BeSiAs2 (space group P-4m2), (101) surface
functional: r2SCAN
remark: may be polar
surface energy σ: 1.23 J m-2

AgHgCdTe$_3$(11$\bar{8}$) surface (space group #12)
functional: r2SCAN+rVV10
surface energy σ: 0.28 J m-2

Ti$_3$Fe$_5$Ge$_2$(10$\bar{1}$7) surface (space group #166), NSP calculation
functional: r2SCAN
surface energy σ: 2.92 J m-2

Sr$_{16}$Bi$_8$Sc$_7$RhO$_{48}$(1$\bar{1}$1) surface (space group #2)
functional: r2SCAN
surface energy σ: 1.27 J m-2

Rb2GeCl4 (space group Pnma), (103) surface
functional: r2SCAN+rVV10
surface energy σ: 0.22 J m-2

AgCdZnTe$_3$(101) surface (space group #12)
functional: r2SCAN+rVV10
surface energy σ: 0.26 J m-2

monoclinic cobalt monogermanide(510) surface, NSP calculation
functional: RPBE
surface energy σ: 1.31 J m-2

TlGaSe2 (space group I4/mcm), (110) surface
functional: r2SCAN+rVV10
surface energy σ: 0.29 J m-2

La$_4$Ir$_9$Si$_2$(10$\bar{1}$1) surface (space group #164)
functional: r2SCAN+rVV10
surface energy σ: 2.08 J m-2

TlTiSbO$_6$(10$\bar{1}$1) surface (space group #149)
functional: r2SCAN
remark: may be polar
surface energy σ: 0.95 J m-2

Ta$_4$CN$_3$(101) surface (space group #42)
functional: r2SCAN
surface energy σ: 3.11 J m-2

Ni$_7$PdSi$_8$(02$\bar{1}$) surface (space group #2), NSP calculation
functional: r2SCAN
surface energy σ: 1.82 J m-2

Er$_6$Pd$_2$Pt(11$\bar{2}$1) surface (space group #189)
functional: r2SCAN+rVV10
surface energy σ: 1.31 J m-2

SrAgCuSiSe$_4$(101) surface (space group #82)
functional: r2SCAN+rVV10
remark: perhaps lowered by a distortion
surface energy σ: 0.55 J m-2

NaSnP(10$\bar{1}$0) surface (space group #186)
functional: r2SCAN+rVV10
surface energy σ: 0.72 J m-2

Sc$_2$Ir$_3$Al$_9$(31$\bar{1}$) surface (space group #15)
functional: r2SCAN
surface energy σ: 1.67 J m-2

TiMo$_2$B$_4$(112) surface (space group #71)
functional: r2SCAN
surface energy σ: 2.65 J m-2

Hf5Zr2N2 (space group C2/m), (401) surface
functional: r2SCAN
surface energy σ: 1.63 J m-2

LiSb$_3$O$_8$(100) surface (space group #71)
functional: r2SCAN
surface energy σ: 0.54 J m-2

AuSb$_{16}$F$_{47}$(310) surface (space group #8)
functional: r2SCAN+rVV10
surface energy σ: 0.36 J m-2

GeSiS$_4$(001) surface (space group #82)
functional: r2SCAN
surface energy σ: 0.62 J m-2

LiBaP(001) surface (space group #129)
functional: r2SCAN
surface energy σ: 0.34 J m-2

Ca8As2S5 (space group C2/m), (104) surface
functional: r2SCAN
remark: may be polar
surface energy σ: 0.61 J m-2

Ti$_2$GeSi(120) surface (space group #31)
functional: r2SCAN
surface energy σ: 1.34 J m-2